First-principles data

InAsO4 (space group Pbcn) by r2SCAN meta-GGA => ρ_calc 6.37 g/cm^3, cohesive energy 4.37 eV per atom
BaPd2In (space group Pnma) by r2SCAN meta-GGA => ρ_calc 7.85 g/cm^3, decomposition energy (negative if stable) 43 meV atom⁻¹, cohesive energy 3.81 eV per atom, DOS at the Fermi level 0.44 per eV per atom
LiPuBi (space group P63/mmc) by r2SCAN meta-GGA => ρ_calc 10.09 g/cm^3, decomposition energy (negative if stable) -6 meV atom⁻¹, cohesive energy 3.07 eV per atom, DOS at the Fermi level 1.01 per eV per atom
Mn6FeSnN2 (space group P4/mmm) by r2SCAN meta-GGA => ρ_calc 6.86 g/cm^3, decomposition energy (negative if stable) 23 meV atom⁻¹, cohesive energy 3.98 eV per atom, DOS at the Fermi level 0.35 per eV per atom